DFT results

According to DFT (LDA), a sheet of In3Ga3STe5 [Cm] (2 layers) (remark: doubtful) has an EA of 4.29 eV.

At the DFT-HSE06 level, the (100) face of orthorhombic MgZn₂S₃ [Cmc2₁, no. 36] (d_slab = 17.4 Å) shows a calculated E_gap of 3.93 eV.

According to SevenNet-l3i5 (machine-learned potential), orthorhombic YSc₂InN₄ [Imma, no. 74] has a GH of 97.43 GPa, a Hill Young's modulus EH of 246.1 GPa, a Poisson's ratio (Voigt–Reuss–Hill average) of 0.263, an isotropic aggregate VP of 7.308 km s⁻¹, a polycrystalline transverse sound velocity of 4.144 km s⁻¹ and a θD^el of 586.6 K.

At the HSE12s level, a neutral Pt monovacancy (14-fold site) in tetragonal Ti₅Pt₃ [P4̄m2, no. 115] (32-atom simulation cell) shows a density of states within about 0.4 eV of the Fermi energy of 0.650 states/eV per atom.

At the SevenNet-l3i5 (machine-learned potential) level, a neutral O interstitial in Zr8C4O [P-4m2] (26-atom cell, from the pure elements) shows an energy of formation of -4.69 eV.

According to PET-OMAD-S (machine-learned potential), the (001) face of ε-Cu₃Sn [Pmmn, no. 59] (d_slab = 14.3 Å) has a specific surface energy of 0.86 J m⁻².

According to DFT-PBEsol, Ti3Ta2Al2C3 [R-3m] has a density of states within about 0.4 eV of the Fermi energy of 0.312 states/eV per atom.

According to DFT (LDA), P incorporated on the O sublattice (next to 3 Al and 1 Mg) in rhombohedral Mg₂GaAl₃O₈ [R3m, no. 160] (substitution level 1/32) has a M_tot per cell of 0.999 Bohr magnetons and a highest spin magnetic moment among all atomic sites of 0.304 Bohr magnetons.

According to OFR2, substitutional Y in bcc Cr (substitution level 1/32) has a density of states within about 0.4 eV of the Fermi energy of 0.725 states/eV per atom.

According to DFT-PBEsol, a (110) slab of GdPdBi (approximately 12 Å thick, with Y on the outermost Gd sites) has an E_vac − EF of 3.73 eV.

At the mBEEF level, cubic Mg₃InO [Pm3̄m, no. 221] shows an enthalpy of formation of -1.05 eV/atom.

At the DFT-HSE06 level, a neutral Ag monovacancy in tetragonal Ag₂HgO₄ [I4₁/a, no. 88] (28-atom simulation cell) shows a calculated E_LUMO − E_HOMO of 0.749 eV, a M_tot per cell of 3 Bohr magnetons and a highest spin magnetic moment among all atomic sites of 0.625 Bohr magnetons.

According to DFT-r2SCAN, a neutral Hf vacancy in Hf2CrSi2 [P4/mbm] (30-atom cell, from the pure elements) (remark: doubtful: it includes the strain energy of another functional's geometry) has an energy of formation of 3.01 eV.

According to DFT-HSE06, tetragonal YRh₃P [I4mm, no. 107] has a density of states within about 0.4 eV of the Fermi energy of 0.406 states/eV per atom.

According to DFT-HSE06, the (100) face of tetragonal BaPd₂GeAs [I4/mmm, no. 139] (d_slab = 6.6 Å) (remark: doubtful: it includes the strain energy of another functional's geometry) has a specific surface energy of 0.93 J m⁻².

According to HSEsol, the (100) face of tetragonal Sc₂GeTe₄ [I4̄m2, no. 119] (d_slab = 5.8 Å) has an EA of 3.95 eV.